Simulation summary

AgZn2OH3 in No. 123 / RPBE / electronic density of states near the Fermi level (within about 0.2 eV) 0.102 states/eV per atom